We ran HSE06+D3 on a 2D form of monoclinic VTeI (P21/m, #11) (1L nanosheet) and found that its electron affinity is 4.58 eV.
When Nb3AlC2N2 (P3m1) is calculated with HSE06, the density of states within about 0.4 eV of the Fermi energy is 0.364 states/eV per atom.
We ran r²SCAN on Lu_Ba (7-fold site) in orthorhombic barium orthosilicate (Pnma, #62) (sublattice concentration 1/8) and found that its energy of substitution is 2.06 eV.
We ran r2SCAN+rVV10 on Al_Ni (next to 1 Co, 1 Ge, 7 Ni and 4 Si) in monoclinic CoNi7Si2Ge2 (Pm, #6) (sublattice concentration 1/14) and found that its density of states within about 0.4 eV of the Fermi energy is 0.445 states/eV per atom.
We ran r²SCAN on Pd_Rh in cubic MnRhCoGe (manganese rhodium cobalt germanide) (F-43m, #216) (sublattice concentration 1/8) and found that its energy of substitution is 0.45 eV.
We ran r2SCAN+rVV10 on Ni substituting for Co in Fe5CoPt4 (Pmmm) (1 in 4) and found that its density of states within about 0.4 eV of the Fermi energy is 0.649 states/eV per atom, its spin polarization ratio near the Fermi energy is -61.83 %, its net μ_spin per cell is 75.18 μ_B and its highest spin moment of any atom is 3.317 μ_B.
We ran r²SCAN on Lu2Ga2B4O11N (P1) and found that its highest spin moment of any atom is 0.504 μ_B.
When P substituting for C in CrHfCN (P4/mmm) (1 in 8) is calculated with GGA-PBEsol, the energy of substitution is 1.18 eV.